First-principles data

- α-quartz SiO2(0001) with 9.7 geminal silanols per nm², band of the symmetric Si-C stretch of CH3 bonded to Si (mixed with the symmetric Si-O stretch of O bonded to two Si; one mode per cell) at the reacting site after the step O-H* + SiMe3(NMe2) → O-SiMe3* + HNMe2, 1.4 nm² cell: PBEsol (remark: such values missed their lab check in r2SCAN+rVV10; the product may have lower forms; less sure, as it couples to atoms that were held) harmonic wavenumber 588 cm-1